{"formula": "InCdRh", "sg": "Imma, #74", "xc": "AM05", "DOS within ~0.4 eV of EF [states/eV per atom]": 0.347, "highest phonon frequency at q = 0 for the cell used in the calculation [cm-1]": 240.3, "mixing enthalpy with respect to I4/mcm RhIn2 and I4/mcm RhCd2 [meV/atom]": -52.04}
{"formula": "NbTi3C2", "sg": "R-3m, #166", "xc": "GGA-PBEsol", "DOS within ~0.4 eV of EF [states/eV per atom]": 0.673, "GH [GPa]": 53.67, "VRH Young's modulus [GPa]": 145.1, "stiffness matrix element C11 [GPa]": 332.5, "stiffness matrix element C12 [GPa]": 103.5, "stiffness matrix element C13 [GPa]": 87.81}
{"formula": "NbRu2In", "sg": "I4/mmm", "xc": "optPBE-vdW", "DOS within ~0.4 eV of EF [states/eV per atom]": 0.307}
{"formula": "In2SrBaN2", "sg": "Imma, #74", "xc": "r2SCAN meta-GGA", "DOS within ~0.4 eV of EF [states/eV per atom]": 0.194}
{"formula": "Ga5MgO8", "sg": "F-43m, #216", "xc": "r2SCAN meta-GGA", "DOS within ~0.4 eV of EF [states/eV per atom]": 0.083}
{"formula": "MoHfGe", "sg": "Pnma, #62", "case": "+1.5% (100) biaxial strain", "xc": "WC", "DOS within ~0.4 eV of EF [states/eV per atom]": 0.484}
{"formula": "Pt2PdZrSc2", "sg": "C2/c, #15", "case": "+2% biaxial strain parallel to (001), zero out-of-plane strain", "xc": "DFT-LDA", "DOS within ~0.4 eV of EF [states/eV per atom]": 0.568}
{"formula": "HfCaSb2", "sg": "Cm, #8", "xc": "DFT-LDA", "DOS within ~0.4 eV of EF [states/eV per atom]": 0.323}
{"formula": "PtCu3", "sg": "Pm-3m", "xc": "HSE06 hybrid DFT", "DOS within ~0.4 eV of EF [states/eV per atom]": 0.249}
{"formula": "Y2Zn3MgSi4", "sg": "Fmmm, #69", "xc": "HSE12", "DOS within ~0.4 eV of EF [states/eV per atom]": 0.216, "highest phonon frequency at q = 0 for the cell used in the calculation [cm-1]": 496.9}
{"formula": "AlB2-type ZrB2", "xc": "TM", "DOS within ~0.4 eV of EF [states/eV per atom]": 0.107}
{"formula": "AlGaZn2Ca", "sg": "F222, #22", "xc": "r2SCAN meta-GGA", "DOS within ~0.4 eV of EF [states/eV per atom]": 0.319}
{"formula": "Rh4Nb4SbAs3", "sg": "P-43m, #215", "xc": "GGA-PBEsol", "remark": "doubtful: two programs disagree under PBEsol", "DOS within ~0.4 eV of EF [states/eV per atom]": 0.973}
{"formula": "Mo3TiS6Te2", "sg": "P3m1, #156", "case": "+1.5% (0001) biaxial strain", "xc": "HSE06+D3(BJ)", "DOS within ~0.4 eV of EF [states/eV per atom]": 0.123, "strain energy [meV/atom]": 6.681, "mean biaxial stress (tension positive) [GPa]": 3.753}
{"formula": "Bi2FeBa3O9", "sg": "P-3m1, #164", "case": "shear strain of +6.75% between the [11-20] and [1-100] directions", "xc": "HISS", "DOS within ~0.4 eV of EF [states/eV per atom]": 0.058, "spin polarization around the Fermi energy [%]": -37.70, "maximum spin magnetic moment on a single atom [Bohr magnetons]": 4.156, "strain energy [meV/atom]": 17.13, "τ [GPa]": 5.580}
{"formula": "Hf2NbTa3C6", "sg": "P3m1, #156", "xc": "r2SCAN meta-GGA", "DOS within ~0.4 eV of EF [states/eV per atom]": 0.280}